Simulation summary

Q: What does r2SCAN give for a Ti2FeIr(110) slab (space group Fm-3m, No. 225) (8.5 Å film) (remark: doubtful)?
A: The work function is 4.41 eV.

Q: What does r2SCAN+D3(BJ) give for K at the Cs position (K_Cs) in CsTcCl6 (space group R-3m, No. 166) (1 in 4) (remark: doubtful: the average over energy may be far from the value at the Fermi level itself, and can even change the other way)?
A: The density of states within about 0.4 eV of the Fermi level is 0.869 states/eV per atom.

Task: estimate the HSE06+D3 result for CdAt2 (space group R-3m, No. 166).
Answer: calculated band gap 2.20 eV

Q: What does HSE06 give for a neutral P self-interstitial (P_i) in Ba2P7Br (space group P21/m, No. 11) (40-atom cell, from the pure elements) (remark: doubtful: it includes the strain energy of another functional's geometry)?
A: The defect formation energy is 2.09 eV.

Task: estimate the HSE06 result for Al5Se8 (space group F-43m, No. 216).
Answer: density of states within about 0.4 eV of the Fermi level 0.396 states/eV per atom

Q: What does r2SCAN give for the (110) surface of HfTiAg2 (space group P4mm) (9.4 Å film)?
A: The work function is 4.31 eV.

Task: estimate the r2SCAN result for a neutral vacant Bi site (Va_Bi) in Ti2MoBi (space group P4/mmm, No. 123) (32-atom cell).
Answer: density of states within about 0.4 eV of the Fermi level 0.659 states/eV per atom

Q: What does PBEsol give for Ge at the Si position (Ge_Si) in Pt2ZnSi2 (space group C2/m, No. 12) (12.5% Ge)?
A: The density of states within about 0.4 eV of the Fermi level is 0.279 states/eV per atom.

Q: What does r2SCAN+D3(BJ)-ATM+SOC give for a neutral vacant Sc site (Va_Sc) (12-fold site) in Sc8Te (space group P-62m, No. 189) (27-atom cell, Sc-rich) (remark: doubtful: it includes the strain energy of another functional's geometry)?
A: The defect formation energy is 2.11 eV.

Task: estimate the PBEsol result for a NbV4Mn5(110) slab (space group P4/mmm, No. 123) (4.1 Å film) (remark: doubtful).
Answer: net moment 0.27 μB/atom

Task: estimate the mTASK result for RbNaCdTe2 (space group Cccm, No. 66).
Answer: hole mass (harmonic mean over directions) 0.613 m_e

Task: estimate the GAM result for Au6AgIn2 (space group P42/mnm, No. 136).
Answer: density of states within about 0.4 eV of the Fermi level 0.255 states/eV per atom

Task: estimate the LDA result for a neutral Ir-on-Te antisite defect (Ir_Te) in Zr6IrTe2 (space group P31m, No. 157) (27-atom cell, from the pure elements) (remark: doubtful: it includes the strain energy of another functional's geometry).
Answer: defect formation energy 1.25 eV

Q: What does evGW@r2SCAN give for Rb2PdO2 (space group Cmc21, No. 36)?
A: The calculated widest gap near the Fermi level is 3.802 eV and the calculated gap between filled and empty levels is 3.802 eV.

Q: What does HSE06 give for the (110) surface of Fe2Ir3Zn (space group P4/mmm) (5.7 Å film) (remark: doubtful)?
A: The work function is 4.96 eV.

Task: estimate the HSE06 result for a (11-20) film of YPd2Sb (about 11 Å thick (on the ordered crystal's own axes), with Ag for the outermost Pd).
Answer: calculated band gap 0.00 eV